DFT results

rhombohedral Al6PAs5 in R3; DFT (r2SCAN) (remark: doubtful); CBM effective mass 0.31 m0
trigonal Si3C in P-3m1, v_C^0 center, 32 atoms per supercell; DFT-PBEsol; density of states within about 0.4 eV of the Fermi energy 0.194 states/eV per atom
Pt2Cu3Al2 in R3m; DFT-PBEsol; volume per atom 14 Å³/atom
Ag2CO3 in P21/m, Ir substituting for Ag, 12.5% Ir; DFT (r2SCAN); total spin moment per cell 2 μ_B
tetragonal Al5P2Sb3(100) surface in I-4m2, 4.2 Å thick layer; hybrid DFT (HSE06); calculated band gap 1.8 eV
orthorhombic Rb8K4AsP3 in Imm2; MACE-MPA-0 (machine-learned potential); excess enthalpy over a mechanical mixture of P63/mmc Rb2KAs and P63/mmc Rb2KP 0.434 meV per atom
cubic USb(110) surface in Pm-3m, 7.8 Å thick layer; DFT-PBEsol; magnetic moment 1.5 μ_B/atom
K4HClBr2 in P2/m, S substituting for Cl, 1 in 4; DFT-PBEsol (remark: doubtful: differences from other cells or methods may come from unequal k-meshes, smearings or other settings); max. atomic spin moment ms 0.477 μ_B